First-principles data

We ran r²SCAN on monoclinic Zr₉O in C2/m and found that its net moment is 0.00 μB per atom.

When monoclinic Ca₂ThMoO₆ in P2₁ is calculated with r2SCAN+U, the net moment is 0.20 μB per atom.

When AgCd2GaTe4 in I-42m is calculated with r²SCAN, the net moment is 0.00 μB per atom.

When tetragonal GdNb₂Mo₃H₄ in P4/mmm is calculated with r²SCAN, the net moment is 0.73 μB per atom.

We ran r2SCAN+rVV10 on rhombohedral BaPtH₆ in R3̄ and found that its net moment is 0.00 μB per atom.

We ran rev-vdW-DF2 on rhombohedral strontium subnitride (Sr₂N) in R3̄m and found that its net moment is 0.00 μB per atom.

When monoclinic aluminum tribromide (AlBr₃) in P2₁/c is calculated with r²SCAN, the net moment is 0.00 μB per atom.

We ran r²SCAN on rhombohedral Pd₃Bi₂S₂ in R3̄m and found that its net moment is 0.00 μB per atom.

We ran GGA-PBE on Na5MgSiAs in Pmmn and found that its net moment is 0.00 μB per atom.

When Ti3Cl2 in P-3m1 is calculated with rev-vdW-DF2, the net moment is 0.00 μB per atom.

We ran r2SCANh on orthorhombic MgCdS₂ in Pmc2₁ and found that its net moment is 0.00 μB per atom.

We ran r2SCAN+rVV10 on orthorhombic Rb₂I₃Br₃ in Pmn2₁ and found that its net moment is 0.00 μB per atom.

We ran r²SCAN on hexagonal Mo₃Ni₃BP₂ in P6̄2m and found that its net moment is 0.00 μB per atom.

When orthorhombic (NO₂)VF₆ in Cmmm is calculated with r2SCAN+rVV10, the net moment is 0.00 μB per atom.

We ran r²SCAN on hexagonal ZrMn₆Sn₄As₂ in P6/mmm and found that its net moment is 0.00 μB per atom.

We ran r2SCAN+rVV10 on monoclinic Rb₂LiVBr₆ in C2/m (remark: the magnetic order is undecided) and found that its net moment is 0.00 μB per atom.

When orthorhombic Ba₃Al₂Si₂ in Immm is calculated with r²SCAN, the net moment is 0.00 μB per atom.

When triclinic AgGa₃Te₅ in P1 is calculated with HSE, the net moment is 0.00 μB per atom.

We ran r²SCAN on tetragonal Mn₂Ni₄InSn in P4/mmm and found that its net moment is 1.14 μB per atom.

We ran r²SCAN on orthorhombic MgTi₃Ni₂B₄ in Pmmm and found that its net moment is 0.00 μB per atom.

We ran r2SCAN+rVV10 on rhombohedral K₂Sr₂NF₃ in R3̄m and found that its net moment is 0.00 μB per atom.

When TiTa3S8 in R3m is calculated with r2SCAN+rVV10 (remark: the magnetic order is undecided), the net moment is 0.08 μB per atom.

We ran HSEsol on Ag4ZrS4 in P-43m and found that its net moment is 0.00 μB per atom.

We ran r2SCAN+rVV10 on tetragonal CsScS₂ in I4̄2d and found that its net moment is 0.00 μB per atom.